Computed values

Compound  Space group  Method  Result
ScFeP  Pnma  DFT (r2SCAN)  rigidity modulus 94 GPa; E-modulus 227 GPa
rhombohedral Rb6OSeF2  R-3  DFT (r2SCAN)  rigidity modulus 6 GPa; E-modulus 15 GPa
hexagonal RaMnO3  P63/mmc  r²SCAN+U  rigidity modulus 32 GPa; E-modulus 86 GPa
orthorhombic Ta4Rh9Pt7  Pmm2  DFT (r2SCAN)  rigidity modulus 134 GPa; E-modulus 347 GPa
monoclinic Li2VO3(OH)  P21  r²SCAN+D4  rigidity modulus 23 GPa; E-modulus 62 GPa
Pt5Zn2Ge  Pbam  DFT (r2SCAN)  rigidity modulus 69 GPa
tetragonal TiNbPt3  I4mm  DFT (PBEsol)  rigidity modulus 105 GPa; E-modulus 275 GPa
Sc2SbTe  P63/mmc  r²SCAN+rVV10  rigidity modulus 43 GPa; E-modulus 107 GPa